{"compound": "As₆S₅", "space_group": "P1", "method": "HSE06 hybrid DFT", "calculated E_g [eV]": 2.17}